When an O atom (bonded to 2 Hf at 2.10 to 2.33 Å and 2 Zr at 2.11 to 2.23 Å; 2.1 Å from the defect's centre; 3.0 Å into the orthorhombic Hf0.5Zr0.5O2 from the interface) at interstitial H (charge -1; 3.4 Å into the orthorhombic Hf0.5Zr0.5O2 from the interface) in a stack of orthorhombic Hf0.5Zr0.5O2(100) on amorphous SiO2 is calculated with HSE06 ΔSCF (remark: atoms' shifts narrowly missed their lab check; one small model of the interface; the alloy is an ordered stand-in), the EB(O 1s, with defect) − EB(O 1s, same atom without defect) is -0.25 eV. We ran RPBE//rev-vdW-DF2 on the reaction Ir(EtCp)(cod)* → Ir(cyclo[CCH2CH2CHCHCH2CH2CH])(EtCp)* + H* on Ir(111) precovered with 5.6 NH per nm² (1.61 nm² cell, cod: 1,5-cyclooctadiene) (remark: the layer has a lower arrangement that the search missed; the layer rearranges into a higher form than its reference, and a lower one may exist; the search may have missed a lower arrangement of the layer; any barrier to entering the layer is left out) and found that its transition-state energy relative to the gas-phase reactant is 2.45 eV. When a single gas-phase pair of neutral P and Xe atoms (lowest electronic state found, relative to the separate atoms) is calculated with scalar-relativistic ωB97M-V (remark: not checked against measurements), the pair interaction energy at an interatomic distance of 0.6 Å is 888.2 eV, the pair interaction energy at an interatomic distance of 0.7 Å is 540.5 eV, the pair interaction energy at an interatomic distance of 0.8 Å is 341.7 eV, the pair interaction energy at an interatomic distance of 0.9 Å is 227.5 eV, the pair interaction energy at an interatomic distance of 1 Å is 157.3 eV and the pair interaction energy at an interatomic distance of 1.1 Å is 110.1 eV. When the reaction C2H2* + O* → CHC* + OH* on the Rh(111) surface is calculated with harmonic transition-state theory on rev-vdW-DF2 (remark: this method missed its lab check on barriers), the log10 of the forward reaction rate per site in s⁻¹ at unit coverages and 200 °C is -3.4, the log10 of the forward reaction rate per site in s⁻¹ at unit coverages and 300 °C is -0.4, the log10 of the forward reaction rate per site in s⁻¹ at unit coverages and 400 °C is 1.7 and the log10 of the reverse rate constant in s⁻¹ at 300 °C, per site at unit coverages is 3.7. When the Ni(C2H4)Cl* fragmentation step giving NiCl* + C2H4* on a NiAl(110) slab with an Al/Ni mixed termination is calculated with r²SCAN+rVV10//rev-vdW-DF2 (remark: the same calculation in rev-vdW-DF2 missed its lab check; only an estimate, as no saddle converged), the reaction barrier measured from the adsorbed reactant is 1.08 eV. We ran PBEsol ΔSCF on r²SCAN+rVV10 geometries on a C atom (bonded to 2 N, and to Si of the surface) of intact adsorbed 1,3-dimethylimidazol-2-ylidene on a-SiO2 with OH coverage of 4.1 nm⁻² (coverage 0.69 per nm²) (remark: its lab check passed, but had no case like this; one small patch, and a learned potential made the glass; the surface is metastable, as it has a lower form; at best metastable, as a reacted form is lower) and found that its binding energy Eb of the carbon 1s level with respect to the vacuum level of the surface without adsorbates (calibrated to one measured line) is 292.18 eV. We ran PBEsol on the band of the Si-Si stretch of SiH bonded to two Cl and Si (mixed with the motion of the slab's own bonds; symmetric Si-Cl stretch of Cl bonded to Si; one mode per cell) at the reacting site after the step SiH2Cl2(g) → SiHCl2* + H* (at the two atoms of one dimer (bare Si and bare Si)) on pristine Si(001)(2×1) (2.4 nm² cell) (remark: the product may have lower forms) and found that its average bond length for the stretching mode is 2.329 Å. We ran LAK + Boltzmann transport with a constant relaxation time on SrOs2P2 (space group I4/mmm) (r2SCAN structure) (remark: the same calculation in r2SCAN missed its lab check on Hall coefficients for a constant mean free path) and found that its ordinary RH at 295 K (H ∥ a, low-field limit, negative if electron-like) is 3.47 ×10⁻¹⁰ m³/C, its low-field ordinary Hall coeff. (295 K, B ∥ c, n-type negative) is -6.27 ×10⁻¹⁰ m³/C and its 295 K ordinary Hall coeff. (low field, avg. over directions, − for electrons, + for holes) is 0.226 ×10⁻¹⁰ m³/C. When the reaction CH3CH2OH* + F* → CH3CH2O* + HF* on the Mo(110) surface is calculated with r²SCAN+rVV10//rev-vdW-DF2 (remark: the same calculation in rev-vdW-DF2 missed its lab check; a lower minimum lies just before the saddle), the transition-state energy relative to the separately adsorbed reactants is 0.48 eV. When W substituting for Ta (W_Ta) in ditantalum nitride (space group P-31m) is calculated with optB86b-vdW on r²SCAN geometries (remark: not checked against measurements), the solution energy of W relative to bulk W and bulk Ta is 1.27 eV. We ran a collision-limit estimate on r²SCAN-D4//PBE0-D3(BJ) on the gas-phase reaction [BH2Et]2 → 2 BH2Et (remark: not checked against measurements) and found that its log10 of the upper-bound first-order rate constant (s⁻¹) in the high-pressure limit at 200 °C is 3.9, its log10 of the upper-bound first-order rate constant (s⁻¹) in the high-pressure limit at 300 °C is 6.8 and its log10 of the upper-bound first-order rate constant (s⁻¹) in the high-pressure limit at 400 °C is 8.8. When the gas-phase dissociative electron attachment e⁻ + HONO → N(OH)⁻ + O (parent molecule: nitrous acid) is calculated with PBE0-D3(BJ)//ωB97X-D3(BJ) (remark: not checked against measurements), the thermochemical threshold at 0 K is 5.66 eV. We ran RPBE ΔSCF on r²SCAN+rVV10 geometries on an O atom (in O3Ru; bonded to Ru, and to 2 Ru of the surface) of the adsorbed product of the step RuO4 → RuO3* + O* on uncovered (0001) face of ruthenium (coverage 0.99 per nm²) (remark: its lab check passed, but had no case like this; the product may have lower forms) and found that its O 1s core-level binding energy relative to EF (calibrated against one experimental peak) is 529.98 eV. When Nb on Mg's site in MgO (space group Fm-3m) (charge +3) is calculated with HSE06 (partly with r²SCAN force constants) + T-matrix (remark: not checked against measurements; the defect's scattering is probably a little low; a weak resonance can come from the cell's size), the resonance frequency for phonon scattering is 4.7 THz. When [Zr(C2O4)(OH)2(H2O)3] dissolved in water (pentagonal bipyramidal, singlet, ligand bound by 2 carboxyl O; ligand, in any protonation state: oxalate) is calculated with ωB97M-V/SMD//B3LYP-D4 with no outer waters, the Zr charge in Knizia's intrinsic atomic orbital scheme is 1.75 e, the intrinsic atomic orbital charge on the oxalate ligand is -1.39 e, the mean IAO fragment charge per aquo ligand is 0.18 e, the average IAO charge per hydroxide ligand is -0.45 e and the maximum hydrogen IAO charge is 0.443 e. We ran HSE06 on r²SCAN geometries on a Ga atom (bonded to 4 O at 1.79 to 1.96 Å) in InGaZnO4 in the amorphous state (defect-free, quenched sample 4) (remark: such values missed their lab check; a learned potential made the glass) and found that its NQCC C_Q for Ga-71 is 27.3 MHz. We ran rev-vdW-DF2//r²SCAN+rVV10 on the reaction La(OCH3)2* + F* + Si(CH3)3(OCH3)(g) → La(OCH3)3* + SiF(CH3)3(g) at a top La atom (originally bonded to 9 F) on LaF3(0001) surface (1.33 nm² cell) (remark: not checked against measurements) and found that its reaction energy of ligand uptake is 0.09 eV. We ran PBEsol + Boltzmann transport with a constant mean free path on BiPdTe (space group P213) (r2SCAN structure) (remark: not checked against measurements; without dispersion, so weakly bound layers or chains may lie too far apart) and found that its transverse orbital magnetoresistance Δρ/ρ at Bλ = 100 T nm (averaged over three axes) is 1.9 %, its transverse orbital magnetoresistance Δρ/ρ at Bλ = 1000 T nm (averaged over three axes) is 61 %, its orbital LMR at B × MFP = 100 T nm (mean of three axes) is 1.0 % and its orbital LMR at B × MFP = 1000 T nm (mean of three axes) is 33 %. When a neutral O atom on N's site in clean GaN(000-1)-(2×2) surface with Ga adatoms (1.05 nm² cell) is calculated with RPBE//r²SCAN+rVV10 (remark: r2SCAN+rVV10 missed its lab check; the polar slab has an unscreened field; the reference has a trapped carrier, so it depends on that one's depth), the segregation energy from the fifth atomic layer to the top atomic layer (a threefold site) (negative if favourable) is -1.11 eV. When F⁻ attack on SiH(SiH3)2–H (molecular model of silicon) in water with rupture of the Si–H bond (no further explicit waters, etchant at 1 mol/L) is calculated with ωB97M-V/C-PCM//B3LYP-D4 (remark: this method missed its lab check; with so few waters the separated reactants lie too high, so the etchant seems too reactive), the free energy of the pre-reaction complex with respect to the isolated reactants at 25 °C is 15.7 kJ mol⁻¹ and the ΔGPC relative to isolated reactants (T = 25 °C) is 60.3 kJ mol⁻¹. When a complex of B substituting for Si and interstitial C (B_Si–C_i) in 4H-silicon carbide (space group P63mc) (4H polytype, charge 0, Cs symmetry, local vibrational mode: the 2nd highest of 5) is calculated with HSE06 at r²SCAN's lattice, the harmonic vibrational wavenumber is 1063 cm-1. We ran RPBE on an individual Cu adatom on Cu(111) with a 25% monolayer coverage of O (remark: the same calculation in r2SCAN+rVV10 missed its lab check on metal adatoms; the added element's arrangement is assumed) and found that its adsorption energy referenced to the isolated gas-phase atom (negative if bound) is -2.565 eV. When gas-phase negative ion formation via e⁻ + OsI4 → OsI3⁻ + I is calculated with PBE0-D3(BJ)//ωB97X-D3(BJ) (remark: not checked against measurements), the thermochemical threshold at 0 K is -0.85 eV. When an O atom (bonded to 4 In at 2.12 to 2.24 Å) in a-In-Zn-O (cation ratio In:Zn = 2:1) (defect-free, quenched sample 2) is calculated with r²SCAN (remark: such values missed their lab check; a learned potential made the glass), the oxygen-17 quadrupolar coupling C_Q is -1.86 MHz and the EFG asymmetry parameter η is 0.54. We ran transition-state theory with Eckart tunneling on ωB97M-V//ωB97X-D3(BJ) on the gas-phase reaction Ru(dmbd)(CO)2 + Si(NH2)4 → RuH(NHSi(NH2)3)(dmbd)(CO)2 (second reactant: a molecular model of an amino group; surface modeled: silicon nitride; dmbd: 2,3-dimethylbutadiene) (remark: not checked against measurements; the pair has a much lower bound form, so the molecule may stay on the site instead; part of the path wasn't followed, so the barrier may be higher) and found that its log10 of the high-pressure-limit rate constant (cm³ molecule⁻¹ s⁻¹) at 100 °C is -25.5, its log10 of the high-pressure-limit rate constant (cm³ molecule⁻¹ s⁻¹) at 200 °C is -23.5, its log10 of the high-pressure-limit rate constant (cm³ molecule⁻¹ s⁻¹) at 300 °C is -22.2 and its log10 of the high-pressure-limit rate constant (cm³ molecule⁻¹ s⁻¹) at 400 °C is -21.2. We ran PBEsol on wurtzite AlN with Ca on 8.33% of the cation sites and Ti on 8.33% of the cation sites ((0001) film at 0% biaxial strain, one quasi-random Al40Ca4Ti4N48 cell, single domain) (remark: the same calculation in r2SCAN+rVV10 missed its lab check) and found that its effective thin-film piezoelectric coefficient d33,f (substrate-clamped, along the surface normal) is 6.57 pm/V. When F on O's site in amorphous In-Zn oxide (In:Zn = 1:1) (at an O site originally bonded to Zn at 1.97 Å, In at 2.17 Å, In at 2.17 Å, In at 2.22 Å, Fermi level at the conduction band minimum, against ½F2 and ½O2) is calculated with HSE06 (relaxed in HSE06) (remark: a learned potential made the glass; not checked against measurements; one site in one model), the energy of formation for charge state +1 is -1.44 eV. When AlMe2(OiPr) adsorbed on Si0.5Ge0.5(100)-(2×1), with one Cl on each dimer atom (coverage 0.82 per nm², intact) is calculated with r²SCAN+rVV10 (remark: one random arrangement of the alloy; at best metastable, as a reacted form is lower in r2SCAN+rVV10), the shortest bond length between an Al atom of the adsorbate and an Cl atom of the surface is 2.89 Å. When a free-standing (0001) film of 4 cation layers cut from hexagonal (P-3m1) La2O3 (indexed on a 3.9 × 3.9 × 6.1 Å cell, 2×2 cell, with 3 H2O taken up on each face per 53 Å² cell) is calculated with one-shot HSE06 on r²SCAN+rVV10 orbitals and geometries (remark: the same calculation in r2SCAN+rVV10 missed its lab check; the film left that phase as it relaxed, and what it became depends on the search; the phase may yet survive in DFT), the E_ads per H2O on the clean slab (negative if exothermic) is -1.286 eV. When the gas-phase reaction PH2(SiMe3) → PH2 + SiMe3 is calculated with a collision-limit estimate on ωB97M(2)//PBE0-D3(BJ) (remark: not checked against measurements), the log10 of the upper-bound first-order rate constant (s⁻¹) in the high-pressure limit at 200 °C is -17.1, the log10 of the upper-bound first-order rate constant (s⁻¹) in the high-pressure limit at 300 °C is -11.0 and the log10 of the upper-bound first-order rate constant (s⁻¹) in the high-pressure limit at 400 °C is -6.7. When the reaction ZnI* + F* + HI(g) → ZnI2* + HF(g) at a top Zn atom (originally bonded to 5 F) on ZnF2(110) (1.65 nm² cell) is calculated with RPBE//r²SCAN+rVV10 (remark: not checked against measurements; a state may be metastable), the reaction energy of ligand uptake is 0.31 eV. We ran r²SCAN+rVV10 on the reaction Si-H + HF → Si-F + H2 of one molecule with one Si-H bond in Si-rich hydrogenated amorphous silicon nitride (a-SiN:H, 13 at.% H, Si52N56H16 supercell) (at one 1.47 Å bond picked for a low transition state, with the attacked Si bonded to 1 H and 3 N, and the leaving H to 1 Si) (remark: the glass is a bond-switching model; the highest of 2 saddles; the H passes by way of another atom) and found that its ZPE(TS) − ZPE(free gas) − ZPE(empty glass) is 0.05 eV.